Computed values

compound  symmetry  case  method  remark  result
aqueous deprotonation HSO3⁻ → SO3²⁻ + H⁺  -  ligand, in any protonation state: sulfite  r2SCAN-D4/SMD//B3LYP-D4 with 12 explicit outer waters  the method's mean absolute error on like measurements is 2.0 log units  −log Ka at 25 °C 5.0
MgAl2  I41/amd  r2SCAN structure  HSE06 + Boltzmann transport with a constant mean free path  the same calculation in r2SCAN missed its lab check  single-band carrier concentration at 295 K from the absolute value of the mean RH 37.3 ×10²² cm⁻³; ratio of Hall mobility to mean free path (in nm) at 295 K 0.221 cm²/Vs
gaseous SiH2(OMe)  -  name: dihydrido(methoxo)silicon  ωB97M-V//ωB97X-D3(BJ)  -  energy of the optimised cation relative to the vertically ionised molecule -1.09 eV; change in anion energy upon geometry optimization from the neutral structure -0.71 eV
splitting of CH2NH2* into co-products CH2* and NH2* on the (111) face of molybdenum  -  -  RPBE//rev-vdW-DF2  -  activation barrier relative to the adsorbed reactant 0.79 eV
H2O(ad) + O(ad) → 2 OH(ad) on (211)-oriented Ir  -  -  harmonic transition-state theory on optB88-vdW//rev-vdW-DF2  the same calculation in rev-vdW-DF2 missed its lab check on barriers  log10(kf/s⁻¹) at 200 °C, per site at unit coverages 9.2; log10(kf/s⁻¹) at 300 °C, per site at unit coverages 9.6; log10(kf/s⁻¹) at 400 °C, per site at unit coverages 9.9; log10 of the reverse rate constant in s⁻¹ at 300 °C, per site at unit coverages 6.9
wurtzite GaN  P63mc  interstitial Ni, net spin 1 μB at charge +1 and 0 μB at charge 0  HISS  this method missed its lab check  (0/+) charge transition level above the VBM 2.90 eV; (0/+) charge transition level below the CBM 1.16 eV
a shorted capacitor of wurtzite Al0.67Sc0.33N (0001) between Pt(111) electrodes  -  8 cation planes thick, ordered alloy with zigzag chains of the rarer cation, fcc Pt strained to fit the film, abrupt single-domain model, with 1/3 H added for each outermost cation at its top interface  LDA on r2SCAN+rVV10 geometries  not checked against measurements; such voltages were far off in lab checks, mostly with the wrong sign  V_built-in (top-electrode minus bottom-electrode electron barrier, zero electric displacement) 0.05 V
a-In–Ga–Zn–O with cation ratio In:Ga:Zn = 2:1:1  -  In atom (neighbours O at 2.04, 2.04, 2.18, 2.18 and 2.29 Å; nearest metal Zn at 2.92 Å; 2.57 Å from the defect) at interstitial H (charge +1; as a hydroxyl; nearest metals In at 2.6 Å, Ga at 2.6 Å, In at 2.7 Å, Ga at 2.8 Å and In at 2.8 Å)  r2SCAN ΔSCF  not checked against measurements; a learned potential made the glass; without the cell's charged background, about 0.2 eV higher per unit of positive charge  EB(In 3d) − ⟨EB(In 3d, defect-free film)⟩ 0.49 eV
a-In–Ga–Zn–O with cation ratio In:Ga:Zn = 3:1:2  -  O atom (bonded to 2 In and 2 Zn; 2.73 Å from the defect) at an O vacancy holding one H (charge +1; as H on metal; the missing O was bonded to 4 In; nearest metals In at 2.0 Å, In at 2.3 Å, In at 2.4 Å, In at 2.4 Å and In at 3.4 Å)  HSE06 on r2SCAN geometries  such values missed their lab check; a learned potential made the glass; the structure isn't a minimum in HSE06; includes a lasting rearrangement of the glass  oxygen-17 quadrupolar coupling C_Q -1.73 MHz
zinc-blende ZnS  F-43m, No. 216  H_i defect, ground-state configuration in each charge state  r2SCAN meta-GGA  not checked against measurements  relaxation volume at charge +1, Fermi level at the top of the valence band 13.8 Å³; relaxation volume ΔV_rel of the +1 charge state, Fermi energy at the conduction band edge 23.2 Å³; ∂E^f/∂ε_biax, (001) plane, tensile ε > 0, q = +1, EF = VBM -55 meV/%; strain derivative of the defect formation energy for uniaxial stress along [110] (tensile strain positive), charge state +1, EF at the VBM, minimum over defect orientations -37 meV/%; maximum strain derivative of the defect formation energy over orientations, uniaxial tension along [110], charge state +1, Fermi level at the VBM -19 meV/%
bare Ru(0001)  -  reaction Ru(tmm)(CO)3 → Ru(tmm)(CO)2* + CO* (Ru(tmm)(CO)3 = tricarbonyl(trimethylenemethane)ruthenium) at a full inhibitor layer of methanethiol (bound by MeSH → CH3S* + ½ H2; 6.3 per nm²), 1.57 nm² cell, gas at 10 Pa  transition-state theory on rev-vdW-DF2//r2SCAN+rVV10  not checked against measurements; a spectator ligand has slipped on or left its metal; from a constrained structure, not a true saddle; the inhibitors move aside, over an unknown barrier; the product can fall back, so it assumes a further step that takes 1 s; the top may be a constrained point on the way into the layer; with estimated vibrations  base-10 logarithm of the per-site net rate in s⁻¹ at 150 °C, assuming no competing reactions -22.1; base-10 logarithm of the per-site net rate in s⁻¹ at 250 °C, assuming no competing reactions -18.5; base-10 logarithm of the per-site net rate in s⁻¹ at 350 °C, assuming no competing reactions -17.6
β-Si3N4(0001) slab carrying 6.0 OH and 6.0 NH surface groups per nm²  -  reaction O-H* + MoCp2H2 → O-MoH2(C5H5)* + CpH (MoCp2H2 = bis(cyclopentadienyl)dihydridomolybdenum), 1.50 nm² supercell  optB88-vdW//r2SCAN+rVV10  not checked against measurements; the slab has a lower form  ΔEr for forming the adsorbed products from the non-interacting reactants -0.22 eV; overall reaction energy, separated reactants to separated products 0.85 eV; desorption energy of the gaseous by-product 1.07 eV
HfZrO4  Pc, No. 7  Sr_Hf–H_i pair, polar orthorhombic phase, Hf and Zr in alternate (001) planes, charge -1, C1 symmetry, local vibrational mode: the 2nd highest of 2, a bend or wag of H across its bond to O  HSE06 at r2SCAN's lattice  -  harm. freq. 981 1/cm
monoclinic HfO2  P21/c, No. 14  Sn_Hf–V_O pair, ground-state configuration in each charge state  DD-r2SCAN  not checked against measurements  relaxation volume of the defect with charge 0 -1.2 Å³; biaxial strain coefficient of the formation energy, (001) plane, tensile strain positive, charge state q = 0 43 meV/%; slope of defect formation energy vs. axial tensile strain, uniaxial stress in the [100] direction, q = 0 42 meV/%
Si(110) surface with its remaining dangling bonds terminated by H  -  reaction SiH2Cl2(g) → SiHCl2* + H* (dissociative adsorption) at two bonded surface atoms (bare Si and bare Si), 1.25 nm² surface cell  rev-vdW-DF2//r2SCAN+rVV10  r2SCAN+rVV10 missed its lab check on barriers  Ea from the adsorbed state 0.35 eV; transition-state energy relative to the separated reactants -0.04 eV; Ea,rev 2.20 eV; energetic span of the reaction path (largest rise from any state to a later one) 0.35 eV
amorphous SiO2 with 4.1 OH per nm²  -  (cyclopentadienyl)tris(dimethylamido)hafnium adsorbed on a full inhibitor layer of 2,2,6,6-tetramethyl-3,5-heptanedione (enol) (bound by Hthd + OH* → C11H19O2* + H2O; 1.4 per nm²), less one molecule per cell,, 1.45 nm² cell  r2SCAN+rVV10  not checked against measurements; one patch of a glass that a learned potential made; the slab has a lower form  adsorption energy of the intact molecule, negative when bound -1.05 eV